r2SCAN+rVV10 run on tetragonal CoCuTi2 [I4/mmm, tetragonal] finished: volume = 13.6 Å³/atom